First-principles data

At the r²SCAN level, grain-boundary S in bcc W, S3 (112)[1-10] symmetric tilt boundary (one segregated atom for every 0.74 nm² of boundary) (remark: this method missed its lab check) shows a solute binding energy at the most stable site relative to a substitutional site in bulk W, negative if bound of -0.74 eV.